Computed values

PbMg2O4 in Pbam | DFT (r2SCAN) | mean atomic volume 11.4 Å^3/atom
RuCu2Al7 in P4/mnc, (001) surface | DFT (r2SCAN) | surface energy γ 1.59 J m⁻²